Crystal, Space group, Case, Theory, Remark, Result
electron-impact cracking of IrCl2Br2 gas to IrClBr2⁺ + Cl + 2e⁻, -, -, ωB97M-V//ωB97X-D3(BJ), not checked against measurements; a ground state's spin is unsure, thermodynamic threshold (T = 0 K) 11.61 eV
hydrogenated amorphous SiC with 42 atomic percent hydrogen (simulated as Si40C44H60), -, "reaction Si-C + HF → Si-F + H-C of one molecule with one Si-C bond, one representative site: d(Si–C) = 1.95 Å, attacked Si neighbors 1 H + 3 C, leaving C neighbors 4 Si, ∠Si–C–Si = 108°, 109°, 110° from this bond", transition-state theory on r²SCAN+rVV10, not checked against measurements; the glass is a bond-switching model; the highest of 2 saddles; a higher saddle may lie on the way; no tunnelling or back reaction, "log10 of the pre-exponential factor in s⁻¹ at 25 °C, including the zero-point contribution 13.2; log₁₀ of the elementary-step rate constant in s⁻¹ once the molecule has reached the bond, at 400 °C -2.7; decadic logarithm of the rate in s⁻¹, normalised per bond, with the dissolved molecules in equilibrium with 1 bar of gas at 400 °C -8.8; log10 of the pre-exponential factor in s⁻¹ at 400 °C, including the zero-point contribution 12.5; log₁₀ of the elementary-step rate constant in s⁻¹ once the molecule has reached the bond, at 900 °C 3.5; decadic logarithm of the rate in s⁻¹, normalised per bond, with the dissolved molecules in equilibrium with 1 bar of gas at 900 °C -2.8"
amorphous InGaZnO4, -, "O atom (bonded to 2 In and 2 Zn at 2.01 to 2.14 Å), defect-free, quenched sample 5", r2SCAN meta-GGA, such values missed their lab check; a learned potential made the glass, nuclear quadrupole coupling constant C_Q of ¹⁷O -3.28 MHz; η (EFG) 0.78
gas-phase reaction C6H5NH2 + Si(O)(OSiH3)2 → Si(OH)(OSiH3)2(NHC6H5), -, "second reactant: a molecular model of a silanone, which is an Si=O; surface modeled: silica", transition-state theory with Eckart tunneling on PW6B95-D3(BJ)//ωB97X-D3(BJ), "not checked against measurements; in ωB97M-V at 300 °C it's limited by collisions, so only an upper bound; overstated, as the saddle lies below the reactants", log10 k_HPL at 100 °C (k in cm³/molecule/s) -9.5; log10 k_HPL at 200 °C (k in cm³/molecule/s) -9.5; log10 k_HPL at 300 °C (k in cm³/molecule/s) -9.5; log10 k_HPL at 400 °C (k in cm³/molecule/s) -9.9
SiF(OSiH3)3 + H2O → HF + Si(OH)(OSiH3)3 (in water), -, "1 M in pure H2O, no dissociation, no explicit solvent waters", DLPNO-CCSD(T)/CBS//B3LYP-D4 plus ωB97M-V/SMD solvation, checked against only a few measurements; the continuum hydrates HF too weakly, free-energy change ΔG from reactants to products at 25 °C 33.7 kJ mol⁻¹
α-tin monoxide, #129, "Zn at the Sn position, atoms exchanged with reservoirs of the pure elements", r²SCAN+rVV10 with HSE06 band edges, an unsure finite-size correction; not checked against measurements, E_form (E_F at midgap) 0.41 eV; favored charge state for the Fermi level at the gap center 0.00 e
gas-phase electron-impact dissociative ionization GeHF + e⁻ → F⁺ + GeH + 2e⁻, -, -, CCSD(T)//ωB97X-D3(BJ), not checked against measurements, thermodynamic threshold (T = 0 K) 22.61 eV
Si(111) terminated with one F per outermost Si atom, -, "etch step (*Si)3SiF + ClF(g) → (*Si)2SiF2 + *SiCl (ClF breaking the Si-Si back bond), 1.15 nm² surface cell", HSE06-D3(BJ)//r²SCAN+rVV10, "not checked against measurements; a ligand bridges two atoms, which the equation doesn't show; other bonds change too", E(product) − E(separated reactants) -2.29 eV